First-principles data

CsTlI2 [R3m]
functional: HSE06 hybrid DFT
calculated E$_{g}$ (direct): 3.765 eV

IrSbP [P21/c], +3% biaxial strain in the (001) plane
functional: HSE06 hybrid DFT
calculated E$_{g}$ (direct): 1.295 eV

SrMg$_{2}$H$_{6}$ [P4/mmm], at 4 GPa
functional: N12
calculated E$_{g}$ (direct): 2.701 eV

AsSeCl [P3m1]
functional: DSH
calculated E$_{g}$ (direct): 1.966 eV